Computed values

Calculations on perovskite BaZrO3 with 2 interstitial H and 1 Ba vacancy in 8 formula units (lowest arrangement found, stress-free, space group Pmm2, pseudocubic axes a ≤ b ≤ c) with LDA (remark: not checked against measurements; includes local shifts around the defects) yield an average Zr polar off-centering along a of 0.000 Å, an average Zr polar off-centering along b of 0.062 Å, a mean polar displacement Δ_Zr along c of 0.000 Å and an ionic polarisation using formal charges of 8.4 μC/cm2.

Calculations on perovskite SrZrO3:La,Li (1 La_Sr + 1 Li_Sr per 8 f.u.) (lowest in energy of the configurations tested, no applied stress, space group Pm, referred to pseudocubic axes a ≤ b ≤ c) with GGA-PBEsol (remark: not checked against measurements; includes local shifts around the defects) yield an average Zr polar off-centering along a of 0.031 Å, an average Zr polar off-centering along b of 0.000 Å and a mean polar displacement Δ_Zr along c of 0.055 Å.

With GGA-PBEsol, we obtain for perovskite SrZrO3 with 1 Zr replaced by Ta and 1 O by N in a supercell of 8 formula units (minimum-energy configuration among those sampled, fully optimized, P1 symmetry, a ≤ b ≤ c in pseudocubic notation) (remark: not checked against measurements; includes local shifts around the defects) an average Zr polar off-centering along a of 0.003 Å, an average Zr polar off-centering along b of 0.002 Å and a mean polar displacement Δ_Zr along c of 0.011 Å.

With GGA-PBEsol, we obtain for perovskite SrZrO3 with 1 V_Sr + 1 V_O per 8 f.u. (lowest in energy of the configurations tested, no applied stress, space group Pm, referred to pseudocubic axes a ≤ b ≤ c) (remark: not checked against measurements; includes local shifts around the defects) an average Zr polar off-centering along a of 0.020 Å, an average Zr polar off-centering along b of 0.041 Å and a mean polar displacement Δ_Zr along c of 0.000 Å.

Calculations on perovskite-phase BaZrO3 with Zr and O vacancies (1 and 2, respectively, per 8 formula units) (lowest in energy of the configurations tested, no applied stress, space group Pm, referred to pseudocubic axes a ≤ b ≤ c) with LDA (remark: not checked against measurements; includes local shifts around the defects) yield an average Zr polar off-centering along a of 0.040 Å, an average Zr polar off-centering along b of 0.060 Å and a mean polar displacement Δ_Zr along c of 0.000 Å.

With GGA-PBEsol, we obtain for perovskite BaZrO3 with 1 N for O and 1 F for O in 8 formula units (lowest arrangement found, stress-free, space group Pmm2, pseudocubic axes a ≤ b ≤ c) (remark: not checked against measurements; its symmetry isn't settled; includes local shifts around the defects) an average Zr polar off-centering along a of 0.006 Å, an average Zr polar off-centering along b of 0.000 Å, a mean polar displacement Δ_Zr along c of 0.000 Å and an ionic polarisation using formal charges of 0.8 μC/cm2.